Within DFT-r2SCAN, CoAuTe4 (P2/m) (remark: the magnetic order is undecided) is found to have a magnetization M of 0.0 μB/atom.